1. Ba2ZnAl (space group R3m): PET-MAD-S 1.6 (machine-learned potential) atomic volume 42 A^3/atom
2. BaSr2AlO (space group Pmmm, No. 47), neutral Sr vacancy, 30-atom supercell, referenced to the pure elements: r2SCAN meta-GGA defect formation enthalpy ΔH_f 1.2 eV
3. (100) Ba6Au2Al surface (space group Fmmm, No. 69), 8.5 Å thin film: r2SCAN meta-GGA mean nearest-neighbour (NN) spacing 3.387 Å, slab thickness d between the centres of the outermost atoms 5.857 Å, minimum distance between any two atoms 3.262 Å
4. Ga3Al2BAs6 (space group P1, No. 1), Hg replacing Al (site 1 of 2), sublattice concentration 1/4: HSE06 hybrid DFT calculated widest band gap in the vicinity of the Fermi level 0.558 eV, calculated energy separation between the highest filled and lowest empty states 0.000 eV